Compound  System  Functional  Remark  Result
Ru(0001)-(2×2) with 0.25 ML of O in hcp sites  S atom (in CH3O3S; bonded to 3 O and C) of reacted MeSO3H (split into CH3O3S (on Ru) and H (on O)), coverage = 0.99/nm2  PBEsol ΔSCF on r2SCAN+rVV10 geometries  not checked against measurements; other products may be lower  core-level S 2p3/2 binding-energy shift (relative to S bonded to 3 O and C in gaseous MeSO3H, after adding the adsorbate-free surface's work function) -1.14 eV
bare, unpassivated (0001) surface of the α polymorph of Al2O3  S atom (bonded to 2 H, and to Al of the surface; donating an H bond to O) of intact adsorbed H2S, coverage = 0.73/nm2  r2SCAN ΔSCF on r2SCAN+rVV10 geometries  not checked against measurements; at best metastable, as a reacted form is lower  sulfur 2p3/2 core-electron binding energy shift (ΔCEBE) from S bonded to 2 H in gaseous H2S -0.20 eV; S 2p3/2 CLS in the initial-state approximation, relative to S bonded to 2 H in an isolated H2S molecule 1.32 eV; final-state contribution to the S 2p3/2 core-level shift relative to S bonded to 2 H in gas-phase H2S -1.52 eV
amorphous SiO2 with 4.1 Si-CH3 per nm²  S atom (in a molecule with no bond to the surface; bonded to H and C) of intact adsorbed PhSH, coverage 0.69 per nm²  HSE06 ΔSCF on r2SCAN+rVV10 geometries  not checked against measurements; one small patch, and a learned potential made the glass  core-level S 2p3/2 binding-energy shift (relative to S bonded to H and C in gaseous PhSH) -1.10 eV
ZnO(0001) (wurtzite, hydroxylated, 5.6 bridging OH/nm²)  S atom (in C2H5S; bonded to C, and to 2 Zn of the surface) of the adsorbed product of the step OH* + EtSH → SEt* + H2O, coverage = 0.92/nm2  HSE06 ΔSCF on r2SCAN+rVV10 geometries  not checked against measurements; the slab has an unscreened polarization field; the product may have lower forms  binding-energy shift ΔE_b of the S 2p3/2 photoelectron peak from that of S bound to H and C in gas-phase EtSH -3.78 eV
clean (-111)-oriented monoclinic HfO2 surface  S atom (bonded to 2 H, and to Hf of the surface; donating an H bond to O) of intact adsorbed H2S, coverage = 0.76/nm2  r2SCAN ΔSCF on r2SCAN+rVV10 geometries  not checked against measurements; at best metastable, as a reacted form is lower  sulfur 2p3/2 core-electron binding energy shift (ΔCEBE) from S bonded to 2 H in gaseous H2S -1.37 eV; S 2p3/2 CLS in the initial-state approximation, relative to S bonded to 2 H in an isolated H2S molecule 0.61 eV; final-state contribution to the S 2p3/2 core-level shift relative to S bonded to 2 H in gas-phase H2S -1.98 eV
Si(100)(2×1) with 0.5 ML OH and 0.5 ML H paired on each dimer, with OH confined to one side of the row  S atom (in CH4O2S, which has no bond to the surface; bonded to 2 O and C) of reacted MeSO3H (split into CH4O2S (with no bond to the surface) and O (on Si)), coverage = 0.85/nm2  HSE06 ΔSCF on r2SCAN+rVV10 geometries  not checked against measurements; other products may be lower  S 2p3/2 XPS chemical shift vs. gas-phase CH3SO3H (S bonded to 3 O and C) -4.17 eV
clean Cu(111) surface  S atom (bonded to H and C, and to Cu of the surface) of intact adsorbed BuSH, coverage = 1.14/nm2  PBEsol ΔSCF on r2SCAN+rVV10 geometries  not checked against measurements  core-level S 2p3/2 binding-energy shift (relative to S bonded to H and C in gaseous BuSH, after adding the adsorbate-free surface's work function) -0.60 eV
clean Mo(110) surface  S atom (bonded to 4 Mo of the surface) of reacted SOCl2 (split into S (on Mo), O (on Mo) and 2 × Cl (on Mo)), coverage = 0.89/nm2  RPBE ΔSCF on r2SCAN+rVV10 geometries  not checked against measurements; other products may be lower  S 2p3/2 XPS chemical shift with respect to S bound to O and 2 Cl in gas-phase SOCl2, aligned to the vacuum level by adding the adsorbate-free surface's work function -7.94 eV
clean Ir(111) surface  S atom (bonded to C) of intact adsorbed COS, coverage = 0.98/nm2  PBEsol ΔSCF on r2SCAN+rVV10 geometries  not checked against measurements; at best metastable, as a reacted form is lower  S 2p3/2 XPS chemical shift referenced to S bonded to C in the free COS molecule after addition of the adsorbate-free surface's work function -3.06 eV
bare NiSi(010), in the setting Pnma, whose b is the shortest axis  S atom (bonded to O and 2 Cl, and to Si of the surface) of intact adsorbed SOCl2, coverage 0.89 per nm²  RPBE ΔSCF on r2SCAN+rVV10 geometries  not checked against measurements; the thin slab distorts; the surface is metastable, as it has a lower form; at best metastable, as a reacted form is lower  S 2p3/2 XPS chemical shift with respect to S bound to O and 2 Cl in gas-phase SOCl2, aligned to the vacuum level by adding the adsorbate-free surface's work function -5.58 eV
bare Rh(111)  S atom (bonded to O and 2 Cl, and to Rh of the surface) of intact adsorbed SOCl2, coverage 1.01 per nm²  r2SCAN ΔSCF on r2SCAN+rVV10 geometries  not checked against measurements; at best metastable, as a reacted form is lower  S 2p3/2 XPS chemical shift with respect to S bound to O and 2 Cl in gas-phase SOCl2, aligned to the vacuum level by adding the adsorbate-free surface's work function -3.92 eV; initial-state part of the S 2p3/2 shift (relative to S bonded to O and 2 Cl in gaseous SOCl2, after adding the adsorbate-free surface's work function) 0.14 eV; final-state (screening) part of the S 2p3/2 shift (relative to S bonded to O and 2 Cl in gaseous SOCl2, after adding the adsorbate-free surface's work function) -4.06 eV
bare TiN (100) substrate  S atom (bonded to 3 O and C) of intact adsorbed MeSO3H, coverage = 0.86/nm2  r2SCAN ΔSCF on r2SCAN+rVV10 geometries  not checked against measurements; at best metastable, as a reacted form is lower  core-level S 2p3/2 binding-energy shift (relative to S bonded to 3 O and C in gaseous MeSO3H, after adding the adsorbate-free surface's work function) -2.31 eV; initial-state part of the S 2p3/2 shift (relative to S bonded to 3 O and C in gaseous MeSO3H, after adding the adsorbate-free surface's work function) 0.97 eV; final-state (screening) part of the S 2p3/2 shift (relative to S bonded to 3 O and C in gaseous MeSO3H, after adding the adsorbate-free surface's work function) -3.28 eV